SevenNet-0 (machine-learned potential) predicts that Bi2RuFeO6 [R3] (-3% biaxial strain in the (11-20) plane) has an elastic strain energy of 8.895 meV atom⁻¹ and an average in-plane stress (tensile positive) of -2.908 GPa.
PBE predicts that BiScO3 [R3c] (on the lattice of BiFeO3) has a calculated VBM–CBM gap of 3.07 eV.
rigid-ion Morse (force field) gives SiO2 [P6222] a min. optical phonon freq. at Γ (imag. as negative) of -75.83 cm⁻¹.
MACE-MPA-0 (machine-learned potential) gives HfMoC2 [P4/mmm, #123] a mean atomic volume of 11.4 Å^3/atom.
PET-OMat-S (machine-learned potential) gives RuIrNi2Al5 [Pmm2] an E_f of -0.27 eV/atom.
PBEsol gives CdHgZn2Te4 [I-4, #82] a mean atomic volume of 31.0 Å^3/atom.
RPBE predicts that ZnSiN2 [P3m1] (remark: doubtful: it includes the strain energy of another functional's geometry) has an E_f of -0.30 eV/atom.
PBEsol gives ZrTa4C5 [R-3m, #166] ((0001) in-plane biaxial strain of -3%) an electronic density of states near the Fermi level (within about 0.2 eV) of 0.282 states/eV per atom, an elastic strain energy of 41.00 meV atom⁻¹ and an average in-plane stress (tensile positive) of -20.11 GPa.